Simulation summary

Q: What does r2SCAN give for CoPdNi2 (R3m)?
A: The density of states within about 0.2 eV of the Fermi level is 1.016 states/eV per atom, the mean Fermi velocity is 3.375 10⁵ m/s, the spin polarisation near the Fermi level is -68.50 % and the largest spin moment on one atom is 2.070 μB.

Q: What does vdW-DF2 give for the (110) surface of CaLa4Zn5 (P4/mmm) (5.2 Å film)?
A: The density of states within about 0.2 eV of the Fermi level is 1.433 states/eV per atom.

Q: What does PBEsol give for the (10-10) surface of Ba2PdAu6Si (R-3m) (7.6 Å film)?
A: The density of states within about 0.2 eV of the Fermi level is 0.331 states/eV per atom.

Task: estimate the HSE06 result for Pd2Ge (I4/mmm).
Answer: density of states within about 0.2 eV of the Fermi level 0.244 states/eV per atom and mean Fermi velocity 11.04 10⁵ m/s

Q: What does HSE06 give for the (001) surface of LuSn2 (Cmcm) (4.3 Å film)?
A: The density of states within about 0.2 eV of the Fermi level is 0.167 states/eV per atom.

Task: estimate the PBEsol result for Pd3S2 (R32).
Answer: density of states within about 0.2 eV of the Fermi level 0.343 states/eV per atom

Q: What does BEEF-vdW give for a (111)-oriented surface of YbSn3 (Pm-3m) (5.3 Å thick layer) (remark: doubtful)?
A: The density of states within about 0.2 eV of the Fermi level is 0.614 states/eV per atom.

Task: estimate the HSE06 result for a (001)-oriented surface of Co5Ga6 (Immm) (18.0 Å thick layer).
Answer: density of states within about 0.2 eV of the Fermi level 0.271 states/eV per atom

Task: estimate the rMS-RPBEl result for W2IrRh (I4/mmm).
Answer: density of states within about 0.2 eV of the Fermi level 0.431 states/eV per atom and mean Fermi velocity 7.485 10⁵ m/s

Task: estimate the LDA result for a (100)-oriented surface of WRhNi6 (I4/mmm) (9.1 Å thick layer).
Answer: density of states within about 0.2 eV of the Fermi level 1.273 states/eV per atom, spin polarisation near the Fermi level -1.58 % and largest spin moment on one atom 0.019 μB

Q: What does optPBE-vdW give for LaPdIn (P-62m)?
A: The density of states within about 0.2 eV of the Fermi level is 0.808 states/eV per atom.

Q: What does PBEsol give for a (001)-oriented surface of Ca3RhCu (Pmmn) (12.9 Å thick layer)?
A: The density of states within about 0.2 eV of the Fermi level is 0.414 states/eV per atom.

Q: What does HSE06 give for a (110)-oriented surface of IrRhGe4 (I41/amd) (8.3 Å thick layer)?
A: The density of states within about 0.2 eV of the Fermi level is 0.341 states/eV per atom.

Task: estimate the r2SCAN result for a (001)-oriented surface of MnP-type FeAs (Pnma) (5.9 Å thick layer) (remark: not the ground state).
Answer: density of states within about 0.2 eV of the Fermi level 0.638 states/eV per atom, spin polarisation near the Fermi level -42.03 % and largest spin moment on one atom 2.667 μB

Q: What does PBEsol give for Sc2HfPd3Ge3 (Amm2)?
A: The density of states within about 0.2 eV of the Fermi level is 0.630 states/eV per atom.

Q: What does vdW-DF3-opt1 give for the (101) surface of BaLa2O2 (I4/mmm) (12.2 Å film)?
A: The density of states within about 0.2 eV of the Fermi level is 1.100 states/eV per atom.

Task: estimate the r2SCAN result for PtNi2 (Cmcm).
Answer: density of states within about 0.2 eV of the Fermi level 1.112 states/eV per atom, spin polarisation near the Fermi level -76.15 % and largest spin moment on one atom 0.892 μB

Q: What does r2SCAN give for the (11-20) surface of BaZnSn (P63/mmc) (7.0 Å film)?
A: The density of states within about 0.2 eV of the Fermi level is 0.494 states/eV per atom.

Q: What does HSEsol give for the (11-20) surface of SrYAu2Zn2 (P-3m1) (4.5 Å film) (remark: doubtful)?
A: The density of states within about 0.2 eV of the Fermi level is 0.705 states/eV per atom.

Q: What does PBEsol+SOC give for the (001) surface of Fe2Al (I41/amd) (16.7 Å film)?
A: The density of states within about 0.2 eV of the Fermi level is 0.811 states/eV per atom, the largest spin moment on one atom is 2.262 μB and the largest orbital moment on one atom, in size is 0.066 μB.

Task: estimate the r2SCAN+D4 result for the (010) surface of Sr5AgO6 (C2/m) (5.3 Å film).
Answer: density of states within about 0.2 eV of the Fermi level 0.309 states/eV per atom

Task: estimate the HSE06 result for ZrNbW2N4 (P-6m2).
Answer: density of states within about 0.2 eV of the Fermi level 0.155 states/eV per atom

Task: estimate the PBEsol result for a (110)-oriented surface of PdAg2GaF6 (P-1) (12.9 Å thick layer) (remark: doubtful: the cells may differ in a second way, such as a distortion that only some of them made, so their differences needn't come from the stated change).
Answer: density of states within about 0.2 eV of the Fermi level 0.329 states/eV per atom

Q: What does HSE06 give for a (110)-oriented film of Mg3RhCu2 (~9 Å thick) (remark: doubtful)?
A: The density of states within about 0.2 eV of the Fermi level is 0.508 states/eV per atom.